r2SCAN gives the (110) MoSi2-type PdZr2 surface [I4/mmm] a vacuum work function of 3.75 eV. HSE06 gives F32Ge7Hf3TcTi [Cm] a calculated direct gap Eg^dir of 3.18 eV.